When Ga6NiBa (P4/mmm) is calculated with r²SCAN, the average Bader volume per Ba atom is 24.8 Å^3, the average Bader volume per Ni atom is 15.3 Å^3 and the average Bader volume per Ga atom is 18.8 Å^3.
When V3Nb3Sb2 (Pmm2) is calculated with r²SCAN, the CIELAB lightness L* is 82, the redness (a*) is 0.00, the CIELAB b* is 3 and the chroma (C*_ab) is 3.